Simulation summary

r2SCAN gives orthorhombic HfWRe$_2$N$_6$ in Amm2 a computed band gap of 0.07 eV.